Calculated properties

r2SCAN+SOC run on tetragonal PtRhScY [P4mm, tetragonal] (remark: doubtful) finished: density of states within about 0.2 eV of the Fermi level = 0.440 states/eV per atom, mean Fermi velocity = 5.969 10⁵ m/s
GGA-PBEsol run on orthorhombic Ni3Y2B6 [Cmmm, orthorhombic], (010) surface, 4.3 Å film finished: density of states within about 0.2 eV of the Fermi level = 0.570 states/eV per atom